First-principles data

r2SCAN meta-GGA run on Li2BeGeS4 (space group I-4) finished: quadrupole coupling size (Ge) = 0.478 MHz, highest NQR line (Ge) = 0.080 MHz, field gradient Vzz (S) = 15.0 ×10²¹ V/m², field gradient's asymmetry (S) = 0.38, quadrupole coupling size (S) = 25.2 MHz, highest NQR line (S) = 12.9 MHz
r2SCAN meta-GGA run on EuRuGe (space group P4/nmm) finished: quadrupole coupling size (Ru) = 79.8 MHz, highest NQR line (Ru) = 23.9 MHz, field gradient Vzz (Ge) = -0.40 ×10²¹ V/m², field gradient's asymmetry (Ge) = 0.00, quadrupole coupling size (Ge) = 1.89 MHz, highest NQR line (Ge) = 0.315 MHz
r2SCAN meta-GGA run on HfTi5Al3 (space group P63/mcm) finished: quadrupole coupling size (Al) = 3.48 MHz, highest NQR line (Al) = 0.977 MHz
r2SCAN meta-GGA run on Y5RuPd2 (space group Pbam) finished: quadrupole coupling size (Pd) = 45.6 MHz, highest NQR line (Pd) = 13.4 MHz
r2SCAN meta-GGA run on Au6Zn2Ga (space group C2/m) finished: quadrupole coupling size (Ga) = 32.6 MHz, highest NQR line (Ga) = 16.6 MHz
r2SCAN meta-GGA run on MgHfIn (space group P63/mmc) finished: quadrupole coupling size (Hf) = 2684 MHz, highest NQR line (Hf) = 575 MHz, field gradient Vzz (In) = 2.08 ×10²¹ V/m², field gradient's asymmetry (In) = 0.00, quadrupole coupling size (In) = 38.8 MHz, highest NQR line (In) = 6.47 MHz
r2SCAN+rVV10 run on Ba2ZnHfS5 (space group Cmc21) finished: quadrupole coupling size (Hf) = 1391 MHz, highest NQR line (Hf) = 288 MHz
r2SCAN meta-GGA run on Ca2Cu3Zn4Al (space group P-4m2) finished: quadrupole coupling size (Al) = 3.45 MHz, highest NQR line (Al) = 1.03 MHz